Simulation summary

According to AM05, monoclinic NbV$_3$B$_4$ in Cm (remark: doubtful: it includes the strain energy of another functional's geometry) has a mixing energy relative to NbB and VB in the Cmcm structure of 49.54 meV atom⁻¹.